Simulation summary

r2SCAN+rVV10 gives the (0001) surface of CdZr3Se3S4 (R-3) a surface energy of 0.14 J/m².

r2SCAN+U+rVV10 predicts that the (01-2) face of triclinic TiVO4(OH) (P-1, no. 2) has a surface energy of 0.86 J/m².

DFT-r2SCAN predicts that the (010) surface of CoGeO4 (Cmmm) has a surface energy of 1.18 J/m².

DFT-r2SCAN predicts that orthorhombic ScNiIn(201) surface (Pmma, no. 51) (nonmagnetic calculation) has a surface energy of 1.37 J/m².

DFT-r2SCAN gives orthorhombic BaMgCdTe3(001) surface (Cmcm, no. 63) a surface energy of 0.26 J/m².

DFT-r2SCAN predicts that the (101) surface of GdDy3Ni4 (Pm) has a surface energy of 1.24 J/m².

DFT-r2SCAN gives orthorhombic ordered In0.5Al0.5As(010) surface (Pna21, no. 33) a surface energy of 0.63 J/m².

r2SCAN+rVV10 predicts that rhombohedral Cs2La2GeTe2(0001) surface (R-3m, no. 166) has a surface energy of 0.10 J/m².

DFT-r2SCAN predicts that the (21-30) surface of Ba3NTe (P63/mmc) has a surface energy of 0.13 J/m².

DFT-r2SCAN gives tetragonal ZnMn3Sc8O16(110) surface (P-4m2, no. 115) a surface energy of 1.25 J/m².

r2SCAN+rVV10 predicts that the (001) surface of Sc2Mg2Ru (I4/mmm) (another cut) has a surface energy of 0.98 J/m².

DFT-r2SCAN predicts that the (010) surface of Sn6As4OS (Cm) has a surface energy of 0.32 J/m².

r2SCAN+rVV10 gives rhombohedral Ba3Pt2(11-20) surface (R-3, no. 148) a surface energy of 0.58 J/m².

DFT-r2SCAN gives rhombohedral MoIr5Pt3(0001) surface (R-3m, no. 166) a surface energy of 1.49 J/m².

DFT-r2SCAN gives the (01-12) surface of AgPaO3 (R-3c) a surface energy of 1.02 J/m².

DFT-r2SCAN predicts that monoclinic CsTlTi2O5(001) surface (P21/c, no. 14) has a surface energy of 0.13 J/m².

DFT-r2SCAN predicts that monoclinic GaTe(20-1) surface has a surface energy of 0.03 J/m².

DFT-r2SCAN gives the (100) surface of HfZrO4 (P-4m2) a surface energy of 1.52 J/m².

DFT-PBEsol gives AlTi4N3 MAX phase(20-23) surface a surface energy of 2.31 J/m².

DFT-r2SCAN gives tetragonal NaPd4(211) surface (I4/m, no. 87) a surface energy of 1.08 J/m².

r2SCAN+U predicts that tetragonal Rh2WO6(210) surface (P42/mnm, no. 136) (remark: may be polar) has a surface energy of 1.61 J/m².

DFT-PBEsol predicts that hexagonal Rh3Sn2B(21-30) surface (P6/mmm, no. 191) has a surface energy of 1.60 J/m².

DFT-r2SCAN gives cubic ordered Ta0.5Nb0.5Re(211) surface (Fm-3m, no. 225) a surface energy of 3.51 J/m².

r2SCAN+rVV10 gives orthorhombic Cs2MgCl4(102) surface (Pnma, no. 62) a surface energy of 0.22 J/m².

DFT-r2SCAN predicts that orthorhombic Ti7Al13(001) surface (Pmmm, no. 47) has a surface energy of 1.56 J/m².

r2SCAN+rVV10 predicts that rhombohedral ordered K0.5Na1.5LiSb(0001) surface (R-3m, no. 166) (remark: perhaps lowered by a distortion) has a surface energy of 0.40 J/m².

DFT-r2SCAN gives tetragonal Ti3Os5Ge2(100) surface (I4/m, no. 87) (remark: may be polar) a surface energy of 2.89 J/m².

r2SCAN+rVV10 predicts that the (100) surface of Sb4TeSe5 (C2/m) has a surface energy of 0.16 J/m².

DFT-r2SCAN gives rhombohedral Mg2TiGeO6(01-12) surface (R3, no. 146) a surface energy of 1.39 J/m².

DFT-r2SCAN predicts that rhombohedral MnFe6Co(10-10) surface (R-3m, no. 166) has a surface energy of 2.50 J/m².

DFT-r2SCAN gives hexagonal ordered Zr0.5Ti0.5N(10-11) surface (P63/mmc, no. 194) a surface energy of 2.13 J/m².

DFT-r2SCAN predicts that tetragonal ThPt12(100) surface (I4/mmm, no. 139) has a surface energy of 1.56 J/m².